Simulation summary

monoclinic TlVS2O8 (C2/m, No. 12) by PET-OMat-S (machine-learned potential) => VRH shear modulus G 17.57 GPa, E_VRH 45.05 GPa, isotropic Poisson ratio (VRH) 0.282, polycrystalline longitudinal sound velocity 3.802 km/s, S-wave velocity of the polycrystalline material 2.095 km/s, Debye characteristic temperature from elastic data 279.0 K
monoclinic ordered HfSe1.25S0.75 (Pm, No. 6) by r2SCAN+D3(BJ) => VRH shear modulus G 21.09 GPa, E_VRH 52.57 GPa, isotropic Poisson ratio (VRH) 0.246
tetragonal Ti8CuPdZn2 (I4/mmm, No. 139) by PET-OMAD-S (machine-learned potential) => VRH shear modulus G 39.36 GPa, E_VRH 106.3 GPa, elastic tensor component C11 155.4 GPa, elastic tensor component C12 82.72 GPa, elastic tensor component C13 114.1 GPa, elastic tensor component C33 132.8 GPa
Rh8Cu (I4/mmm) by SevenNet-l3i5 (machine-learned potential) => VRH shear modulus G 95.84 GPa, E_VRH 254.2 GPa, elastic tensor component C11 404.0 GPa, elastic tensor component C12 119.2 GPa, elastic tensor component C13 207.7 GPa, elastic tensor component C33 313.6 GPa
MnTiMoCo (P4mm) by PET-OMat-S (machine-learned potential) => VRH shear modulus G 72.90 GPa, E_VRH 189.0 GPa, elastic tensor component C11 253.2 GPa, elastic tensor component C12 111.6 GPa, elastic tensor component C13 99.23 GPa, elastic tensor component C33 263.8 GPa
tetragonal CoNiP (P4/nmm, No. 129) by MACE-MPA-0 (machine-learned potential) => VRH shear modulus G 74.00 GPa, E_VRH 199.1 GPa, elastic tensor component C11 273.8 GPa, elastic tensor component C12 187.5 GPa, elastic tensor component C13 159.6 GPa, elastic tensor component C33 385.9 GPa
RbKNaP (P63mc) by PET-MAD-S 1.6 (machine-learned potential) => VRH shear modulus G 10.22 GPa, E_VRH 25.25 GPa, elastic tensor component C11 35.30 GPa, elastic tensor component C12 11.22 GPa, elastic tensor component C13 9.90 GPa, elastic tensor component C33 18.14 GPa
AsCu3 (Pm-3m) by SevenNet-l3i5 (machine-learned potential) => VRH shear modulus G 9.76 GPa, E_VRH 28.50 GPa, elastic tensor component C11 152.2 GPa, elastic tensor component C12 100.5 GPa, elastic tensor component C44 4.38 GPa, isotropic Poisson ratio (VRH) 0.460
Y3Co4As4 (Immm) by PET-OMat-S (machine-learned potential) => VRH shear modulus G 50.34 GPa, E_VRH 131.2 GPa, isotropic Poisson ratio (VRH) 0.303, polycrystalline longitudinal sound velocity 5.011 km/s, S-wave velocity of the polycrystalline material 2.664 km/s, Debye characteristic temperature from elastic data 344.2 K
tetragonal Sr2RhCdN (P4/mmm, No. 123), cell parameters taken from Sr2RhZnN by MACE-MPA-0 (machine-learned potential) => VRH shear modulus G 26.88 GPa, E_VRH 69.57 GPa, elastic tensor component C11 93.71 GPa, elastic tensor component C12 8.55 GPa, elastic tensor component C13 42.59 GPa, elastic tensor component C33 183.0 GPa
hexagonal TaMoC2 (P-6m2, No. 187) by MACE-MPA-0 (machine-learned potential) => VRH shear modulus G 113.0 GPa, E_VRH 306.9 GPa, elastic tensor component C11 539.5 GPa, elastic tensor component C12 235.5 GPa, elastic tensor component C13 260.6 GPa, elastic tensor component C33 686.9 GPa
CuIn3Sb2Se2 (P-4m2) by PET-OMAD-S (machine-learned potential) => VRH shear modulus G 18.07 GPa, E_VRH 48.26 GPa, elastic tensor component C11 84.24 GPa, elastic tensor component C12 28.98 GPa, elastic tensor component C13 41.49 GPa, elastic tensor component C33 53.59 GPa